DFT results

crystal, symmetry, case, method, remark, net magnetic moment μ [Bohr magnetons per atom], experiment
Gd5AsSb4, "I4/mmm, #139", -, PBEsol, -, 3.49, -
Cu3Ni, Fm-3m, on the lattice of Cu3Al, HSE06, -, 0.00, -
TiIrCo2, "P4/mmm, #123", constrained to the TiIrPt2 lattice, PBEsol, -, 0.63, -
thortveitite-type cobalt(II) pyroarsenate, -, at 10 GPa, PBEsol, -, 0.55, -
TiVCo2As2, P-4m2, -, r2SCAN, -, 0.17, -
vanadium(II) selenide, "P63/mmc, #194", -1% [0001] uniaxial strain, r²SCAN-L, not the ground state, 1.40, -
LaMn2Al2C, "P4/mmm, #123", -, LDA, doubtful: the result may owe much to the strain of another method's geometry, 0.28, -
antiperovskite Co3MgC, -, -, r2SCAN, "doubtful: the run may have ended in a false, metastable or unconverged electronic or spin state", 0.44, -
Mg2NiO3, "Immm, #71", -1% [100] uniaxial strain, r²SCAN+rVV10, -, 0.00, -
L12 MnNi3, "Pm-3m, #221", -0.8% biaxial strain parallel to (001), LDA, -, 1.06, "unstrained MnNi3 (Cu3Au(L1_2) type, ordered, Pm-3m): saturation moment per atom = 1.1 μB (extrapolated to 0 K, highest reported value)"
LiPr2O3H, "Immm, #71", -, LDA+U, -, 0.57, -
Er2BiN2, I4/mmm, on the lattice of Er2BiO2, PBEsol, -, 1.20, -
CrTiCN, R3m, at 7.5 GPa, r2SCAN, -, 0.62, -
In2Ga2TiN5, "R3m, #160", constrained to the In2Ga2AlN5 lattice, TASK, -, 0.09, -
Cu2MnSiSe4, "I-42m, #121", constrained to the Cu2CdSiSe4 lattice, LC-ωPBE, -, 0.62, -
L12 Fe3Pt, -, +1.5% biaxial strain parallel to (111), PBEsol, -, 2.07, "unstrained Fe3Pt (Cu3Au (L1_2) type, ordered, Pm-3m): saturation moment per atom = 2.2 μB (extrapolated to 0 K, magnetization)"
V2TiS5Te, "P3m1, #156", -, r²SCAN+rVV10, -, 0.22, -
Ca2ZrMnO6, "Fm-3m, #225", -, PBEsol+U, not the ground state, 0.30, -
LaFe2, Fd-3m, -, rVV10+U, -, 1.18, -
Sr2MnO2Cl2, "I4/mmm, #139", -0.8% [001] uniaxial strain, PBEsol+SOC, -, 0.66, -
FeNi7, "Fm-3m, #225", -, WC, -, 0.91, -
MnIrCoGe, "F-43m, #216", -, r2SCAN, -, 1.26, -
NaMgCuF6, "P312, #149", -, vdW-DF-C09, -, 0.22, -
CrTiSiC3, "P3m1, #156", constrained to the WTiSiC3 lattice, vdW-DF2, -, 0.33, -
EuAuGe, "P-6m2, #187", -, r2SCAN, -, 2.30, -
VRh, Pm-3m, -, rSCAN, -, 0.98, -
iron monoaluminide, "Imma, #74", at 2 GPa, LDA, -, 0.98, -
VPd3Au2, "Cmmm, #65", constrained to the TiPd3Au2 lattice, PBEsol, -, 0.23, -
Mn3Si, Fm-3m, "-3.6% uniaxial strain along [001], other dimensions held", AM05, -, 0.32, -
NiWO4, P2/c, -, B1WC, not the ground state, 0.33, -
TiGe, "P-6m2, #187", -, PBEsol, -, 0.49, -
BaMn2P2O, P4/mmm, -, AM05+U+SOC, -, 0.00, -